{"formula": "gaseous MoCp(CO)(NO)", "case": "name: carbonyl(cyclopentadienyl)(nitrosyl)molybdenum", "xc": "binary-encounter-Bethe (BEB) theory on G0W0 levels//ωB97X-D3(BJ)", "remark": "not checked against measurements", "peak electron-impact total ionization cross section (TICS) [Å²]": 24.5, "electron energy at the ionization cross section maximum [eV]": 76}
{"formula": "Ir(111) surface, no adsorbates or surface termination groups", "case": "reaction MoCl5 → MoCl4* + Cl* (dissociative adsorption), surface supercell of 1.02 nm²", "xc": "r2SCAN+rVV10", "remark": "this method missed its lab check on barriers", "activation barrier from the adsorbed state [eV]": 0.12, "transition-state energy relative to the separated reactants [eV]": -4.04, "activation energy for the back reaction [eV]": 0.36}
{"formula": "H-covered Ru(0001) (θ = 1 ML, fcc sites)", "case": "F atom (bonded to Ru of the surface; F-surface Ru 2.01 Å) of reacted ClF3 (split into ClF2 (on Ru) and F (on Ru)), areal coverage of 0.99 per square nanometer", "xc": "r2SCAN ΔSCF on r2SCAN+rVV10 geometries", "remark": "not checked against measurements; other products may be lower", "ΔE_B(F 1s) + Φ(adsorbate-free surface), relative to the average over 3 F bonded to Cl in gaseous ClF3 [eV]": -6.26, "initial-state part of the F 1s shift (relative to F bonded to Cl in gaseous ClF3, a mean over 3 such atoms, after adding the adsorbate-free surface's work function) [eV]": -2.97, "final-state (screening) part of the F 1s shift (relative to F bonded to Cl in gaseous ClF3, a mean over 3 such atoms, after adding the adsorbate-free surface's work function) [eV]": -3.29}
{"formula": "4H-silicon carbide", "case": "Sc_{Si}-P_{Si} complex, 4H polytype, charge +1, C1 symmetry, local vibrational mode: the only one, mostly of atoms other than the defect's P, in a phonon gap", "xc": "r2SCAN", "fraction of the mode's kinetic energy on a C atom 1.75 Å from the defect's P atom": 0.60, "normalised kinetic energy distribution (KED) weight of the C atom contributing more to the mode out of 2 nearby": 0.07, "kinetic energy fraction of the mode localized on a Sc atom near the defect": 0.05, "fraction of the mode's kinetic energy on a C atom 1.81 Å from the defect's P atom": 0.03, "fraction of the mode's kinetic energy on a C atom 1.83 Å from the defect's P atom": 0.02, "fraction of the mode's kinetic energy on a nearby C atom (smaller contribution of 2 such atoms)": 0.02}
{"formula": "amorphous multicomponent oxide with In, Ga and Zn cations in a mole ratio of 3:2:1", "case": "O atom (bonded to 1 In and 2 Ga; 2.74 Å from the defect) at an O vacancy holding one H (charge +1; as H on metal; the missing O was bonded to 2 In and 2 Ga; nearest metals Ga at 1.8 Å, Ga at 2.1 Å, In at 2.5 Å, In at 2.6 Å and In at 3.6 Å)", "xc": "HSE06 on r2SCAN geometries", "remark": "such values missed their lab check; a learned potential made the glass", "¹⁷O quadrupolar coupling constant C_Q [MHz]": 5.25}
{"formula": "clean m-HfO2(001)", "case": "C atom (bonded to 3 H and N; C-N 1.46 Å; one of 2 alike) of intact adsorbed SiMe2(NMe2)2, areal coverage of 0.95 per square nanometer", "xc": "r2SCAN ΔSCF on r2SCAN+rVV10 geometries", "remark": "not checked against measurements; the surface is metastable, as it has a lower form; a bond of the surface opens", "C 1s CLS (ref.: C bonded to 3 H and 1 N in BDMADMS gas) [eV]": 0.23, "C 1s XPS binding energy shift due to initial-state effects, relative to C attached to 3 H and N in bis(dimethylamino)dimethylsilane (BDMADMS) vapor [eV]": 1.12, "final-state (FS) component of the C 1s core-electron binding energy shift from C coordinated by 3 H and one N in gas-phase bis(dimethylamino)dimethylsilane (BDMADMS) [eV]": -0.89}
{"formula": "pseudomorphic Si0.5Ge0.5 on Si(001)", "case": "Ge atom (bonded to 2 Si at 2.40 Å and 2 Ge at 2.43 to 2.44 Å; 3.9 Å from the defect's centre; 4.9 Å into the Si0.5Ge0.5 from the interface) at a Si vacancy (charge 0; 2.1 Å into the Si0.5Ge0.5 from the interface) in a stack", "xc": "PBEsol ΔSCF on HSE06 geometries", "remark": "atoms' shifts narrowly missed their lab check; one small model of the interface", "ΔBE(Ge 2p) vs. the interior average of defect-free Si0.5Ge0.5 [eV]": -0.09, "ΔE_init(Ge 2p) relative to the mean binding energy inside defect-free Si0.5Ge0.5 [eV]": -0.04, "contribution of final-state effects to the germanium 2p XPS peak shift from the mean position inside the Si0.5Ge0.5 without the defect [eV]": -0.05}
{"formula": "clean GaN(10-10) surface with an adsorbed Re_3 cluster", "case": "not reacted with the substrate", "xc": "r2SCAN+rVV10", "remark": "this method missed its lab check", "energy of the heaped or upright form relative to the flat-lying form [eV]": 0.70}